Al$_{2}$FeNb (space group Pbam) | r2SCAN | ΔE$_{f}$ -0.28 eV/atom
Sn$_{4}$InSb (space group P3m1) | PBEsol | ΔE$_{f}$ 0.01 eV/atom
LiNbO$_{2}$ (lithium niobite) (space group P$\bar{6}$m2) | r2SCAN | ΔE$_{f}$ -2.58 eV/atom
Ga$_{3}$BeMg$_{2}$LiTe$_{8}$ (space group P$\bar{4}$) | r2SCAN | ΔE$_{f}$ -0.67 eV/atom
Zr$_{2}$ScCsN$_{4}$ (space group R$\bar{3}$m) | r2SCAN | ΔE$_{f}$ -1.60 eV/atom
AuBe$_{8}$Ag$_{15}$Ge$_{8}$O$_{32}$ (space group I$\bar{4}$) | HSE06 | ΔE$_{f}$ -1.35 eV/atom
Be$_{2}$CdHgTe$_{4}$ (space group I$\bar{4}$) | r2SCAN+rVV10 | ΔE$_{f}$ -0.39 eV/atom
YP$_{3}$O$_{9}$ (yttrium metaphosphate) (space group C222$_{1}$) | r2SCAN | ΔE$_{f}$ -2.72 eV/atom
CoTa (space group Pnma) | r2SCAN | ΔE$_{f}$ -0.14 eV/atom
Al$_{5}$Ir$_{3}$Os$_{6}$FeTa$_{2}$ZrHf$_{2}$ (space group P1) | r2SCAN | ΔE$_{f}$ -0.73 eV/atom
TiS (titanium monosulfide) (space group R3m) | r2SCAN+rVV10 | ΔE$_{f}$ -1.43 eV/atom [lab value: TiS (P63/mmc): formation enthalpy -65 kcal/mol (298 K)]
PaCuBa$_{2}$O$_{6}$ (space group Fm$\bar{3}$m) | r2SCAN | ΔE$_{f}$ -2.81 eV/atom
Ni3GaTe2 (space group P63/mmc) | r2SCAN | ΔE$_{f}$ -0.29 eV/atom
Be$_{6}$Mg$_{2}$Te$_{3}$Se$_{5}$ (space group Pm) | r2SCAN+rVV10 | ΔE$_{f}$ -0.85 eV/atom
SnAl$_{2}$ZnAs$_{4}$ (space group I$\bar{4}$) | r2SCAN | ΔE$_{f}$ -0.44 eV/atom
MgLaSiO$_{4}$F (space group C2/c) | r2SCAN | ΔE$_{f}$ -3.51 eV/atom
La3BC2N (space group Cmcm) | r2SCAN | ΔE$_{f}$ -0.76 eV/atom
alpha-Y2Si2O7 (space group P-1) | PBEsol | ΔE$_{f}$ -3.27 eV/atom
InBO$_{3}$ (indium borate) (space group P$\bar{3}$1c) | HSE06 | ΔE$_{f}$ -2.12 eV/atom
Sn$_{4}$Mg$_{4}$Cu$_{11}$SbPo$_{4}$Te$_{16}$ (space group I$\bar{4}$2m) | r2SCAN+rVV10 | ΔE$_{f}$ -0.25 eV/atom
CuCo$_{2}$O$_{4}$H (space group P2$_{1}$/m) | r2SCAN+U | ΔE$_{f}$ -1.13 eV/atom
Pb$_{3}$PtNi (space group Pnma) | r2SCAN | ΔE$_{f}$ -0.07 eV/atom
CsBa$_{2}$Ta$_{2}$O$_{9}$B (space group Pmc2$_{1}$) | r2SCAN | ΔE$_{f}$ -3.01 eV/atom
trigonal Cs1 Ir1 O8 S2 (space group P-3) | HSE06 | ΔE$_{f}$ -1.38 eV/atom